DFT results

r2SCAN meta-GGA predicts that Va_O^{×} (site 1 of 2) in Mg1 O2 Zn1 (space group #26) (vs. pure elements, 32 atoms/cell) has a formation energy of 5.23 eV.
PBEsol+DMFT predicts that Fe1 Ge11 N12 O6 (space group #1) has a largest lasting moment of a d shell in the paramagnet of 3.902 μB and a largest instantaneous moment of a d shell of 4.024 μB.
HISS gives TiMo2S6 (space group Cm) (remark: doubtful) a computed smallest direct gap of 0.664 eV.
OFR2 predicts that a Bi2 Hg1 Sn2(001) slab (space group #2) (film thickness 11.5 Å) has a computed band gap of 0.00 eV.
DFT-LDA predicts that MgSc2Pt2 (space group P4/mbm) (remark: doubtful) has a density of states within about 0.2 eV of the Fermi level of 0.864 states/eV per atom.
HSE06 hybrid DFT gives a Hg1 Mg1 Te2(110) slab (space group #122) (film thickness 6.8 Å) a computed band gap of 2.24 eV.
r2SCAN+rVV10 gives Cd substituting for Tl in Tl2ReCl6 (space group Fm-3m) (1 in 8) (remark: not the ground state; doubtful: the cell's symmetry or starting geometry may have kept it from a lower structure) a substitution energy of 1.78 eV.
revTPSS predicts that Cu3 Ni3 Sb2 (space group #69) (remark: doubtful: it includes the strain energy of another functional's geometry) has a formation energy of -0.07 eV/atom.
HSE12s predicts that a 2D form of Hf1 Se6 Sn2 (space group #162) (number of layers: 2) has a computed band gap of 1.14 eV.
HSE06 hybrid DFT predicts that an Ag8 La1 Te6(11-20) slab (space group #148) (film thickness 7.6 Å) has a work function of 5.40 eV.
MS-B86bl predicts that an Ir1 Ni1(001) slab (space group #141) (film thickness 11.2 Å) has a density of states within about 0.2 eV of the Fermi level of 1.325 states/eV per atom.
GAM predicts that an Ag1 Co2 Ni1(110) slab (space group #99) (film thickness 5.5 Å) has a work function of 4.40 eV.
MS0 predicts that the (100) surface of SrLa2S2F4 (space group I4/mmm) (6.0 Å film) (remark: doubtful: it includes the strain energy of another functional's geometry) has a surface energy of 0.88 J/m2.
HSE06 hybrid DFT predicts that Co1 S1 Se1 Ti3 Zr3 (space group #174) has a volume of 16.5 Å³/atom.
PBEsol+DMFT predicts that a Cr1 Li1 Se2(11-20) slab (space group #166) (film thickness 11.0 Å) has a largest lasting moment of a d shell in the paramagnet of 3.314 μB and a largest instantaneous moment of a d shell of 3.516 μB.
DFT (PBEsol) predicts that an Au4 Ti3(100) slab (space group #139) (film thickness 8.4 Å) has a work function of 4.09 eV.